First-principles data

r²SCAN+rVV10 predicts that wurtzite GaN containing 8.33 at.% dysprosium relative to total cations (fully relaxed, single Ga44Dy4N48 SQS, single domain) (remark: this method missed its lab check) has a piezoelectric charge constant d33 of 4.6 pm/V, a piezoelectric charge constant d31 of -2.2 pm/V, a piezoelectric charge constant d15 of -3.6 pm/V and a d33,f with in-plane substrate clamping, along c of 3.18 pm/V.
HSE gives Zn-W co-doped wurtzite AlN with 12.5% Zn and 4.17% W on the cation sites (fully relaxed, single Al40Zn6W2N48 SQS, single domain) (remark: the same calculation in r2SCAN+rVV10 missed its lab check) a piezoelectric charge constant d33 of 6.5 pm/V, a piezoelectric charge constant d31 of -2.5 pm/V, a piezoelectric charge constant d15 of -2.7 pm/V and a d33,f with in-plane substrate clamping, along c of 4.81 pm/V.
DFT-LDA gives wz-GaN with Ti and compensating vacancies on 12.5% and 4.17% of the cation lattice sites, respectively (fully relaxed, single Ga40Ti6N48 SQS, single domain) (remark: the same calculation in r2SCAN+rVV10 missed its lab check) a piezoelectric charge constant d33 of 4.4 pm/V, a piezoelectric charge constant d31 of -1.8 pm/V, a piezoelectric charge constant d15 of -3.2 pm/V and a d33,f with in-plane substrate clamping, along c of 3.18 pm/V.
GGA-PBEsol gives layer-ordered wurtzite AlN with B on 25% of cation sites, all in every second (0001) cation layer (no external stress, supercell composition Al36B12N48, one polar domain) (remark: the same calculation in r2SCAN+rVV10 missed its lab check) a piezoelectric charge constant d33 of 5.3 pm/V, a piezoelectric charge constant d31 of -2.2 pm/V, a piezoelectric charge constant d15 of -2.6 pm/V and a d33,f with in-plane substrate clamping, along c of 3.99 pm/V.
DFT-LDA predicts that Be-Zr co-doped wurtzite GaN with 16.7% Be and 16.7% Zr on the cation sites (fully relaxed, single Ga32Be8Zr8N48 SQS, single domain) (remark: the same calculation in r2SCAN+rVV10 missed its lab check) has a piezoelectric charge constant d33 of 12.4 pm/V, a piezoelectric charge constant d31 of -5.0 pm/V, a piezoelectric charge constant d15 of -3.0 pm/V and a d33,f with in-plane substrate clamping, along c of 7.88 pm/V.
r²SCAN predicts that wurtzite Al0.67Sc0.33N with Be on 6.25% of the cation sites and compensating vacancies on 2.08% of the N sites (stress-free, one quasi-random Al29Sc16Be3N47 cell, single domain) (remark: the same calculation in r2SCAN+rVV10 missed its lab check) has a piezoelectric charge constant d33 of 20.7 pm/V, a piezoelectric charge constant d31 of -7.5 pm/V, a piezoelectric charge constant d15 of -2.9 pm/V and a d33,f with in-plane substrate clamping, along c of 11.89 pm/V.
DFT-LDA predicts that Al- and Nb-codoped o-Hf0.5Zr0.5O2 (Pca2₁), Al at 12.5% and Nb at 12.5% of the cation sublattice (σ = 0, Hf12Zr12Al4Nb4O64 SQS (one configuration), monodomain, direction 1 = longest axis, direction 3 = +P defined from the fluorite structure) (remark: not checked against measurements; uncertain, as one strain is very soft; functionals disagree widely) has a piezoelectric charge constant d33 of -2.5 pm/V.
GGA-PBEsol predicts that wurtzite GaN containing 16.7 at.% indium relative to total cations (fully relaxed, single Ga40In8N48 SQS, single domain) (remark: the same calculation in r2SCAN+rVV10 missed its lab check) has a piezoelectric charge constant d33 of 3.4 pm/V, a piezoelectric charge constant d31 of -1.8 pm/V, a piezoelectric charge constant d15 of -3.9 pm/V and a d33,f with in-plane substrate clamping, along c of 2.44 pm/V.
r²SCAN+rVV10 gives vacancy-compensated Mg-doped wurtzite GaN (Mg on 12.5% of cation sites, vacancies on 4.17% of N sites) (fully relaxed, single Ga42Mg6N46 SQS, single domain) (remark: this method missed its lab check) a piezoelectric charge constant d33 of 4.5 pm/V, a piezoelectric charge constant d31 of -2.2 pm/V, a piezoelectric charge constant d15 of -4.3 pm/V and a d33,f with in-plane substrate clamping, along c of 3.25 pm/V.
r²SCAN predicts that Mg-Ti co-doped wurtzite Al0.67Sc0.33N with 2.08% Mg and 2.08% Ti on the cation sites (fully relaxed, single Al30Sc16TiMgN48 SQS, single domain) (remark: the same calculation in r2SCAN+rVV10 missed its lab check) has a piezoelectric charge constant d33 of 23.0 pm/V, a piezoelectric charge constant d31 of -8.1 pm/V, a piezoelectric charge constant d15 of -2.2 pm/V and a d33,f with in-plane substrate clamping, along c of 12.48 pm/V.
GGA-PBEsol gives Pca2₁ ZrO2 with 12.5% Gd on cation sites, compensated by vacancies on 3.12% of O sites (σ = 0, Zr28Gd4O62 SQS (one configuration), monodomain, direction 1 = longest axis, direction 3 = +P defined from the fluorite structure) (remark: not checked against measurements; a more distorted form of the stress-free polar phase is lower) a piezoelectric charge constant d33 of -2.4 pm/V, a piezoelectric charge constant d31 of 1.6 pm/V, a piezoelectric charge constant d32 of -2.8 pm/V, a piezoelectric charge constant d15 of 0.5 pm/V, a piezoelectric charge constant d24 of 13.3 pm/V and a d33,f with in-plane substrate clamping, along c of -2.86 pm/V.
DFT-LDA predicts that polar orthorhombic (Pca2_1) Hf0.5Zr0.5O2, Si on 3.12% of cation sites, uncompensated O vacancies on 3.12% of O sites (σ = 0, Zr16Hf15SiO62 SQS (one configuration), monodomain, direction 1 = longest axis, direction 3 = +P defined from the fluorite structure) (remark: not checked against measurements) has a piezoelectric charge constant d33 of -2.5 pm/V, a piezoelectric charge constant d31 of -1.3 pm/V, a piezoelectric charge constant d32 of -3.1 pm/V, a piezoelectric charge constant d15 of -0.8 pm/V, a piezoelectric charge constant d24 of 7.9 pm/V and a d33,f with in-plane substrate clamping, along c of -3.89 pm/V.